Formula & Symmetry & Case & Theory & Mean outward shift of the defect site's first shell of neighbours [Å] & Largest shift of a host atom [Å] \\
\hline
S3TeW2 & P3m1, No. 156 & V(Te)^{0} (site 2 of 2), 36 atoms/cell & r2SCAN+D3(BJ) & -0.093 & 0.108 \\